First-principles data

r²SCAN run on CoNi3PtRh3 (No. 25) finished: mean interatomic distance between rhodium and its 12 nearest neighbouring atoms = 2.617 Å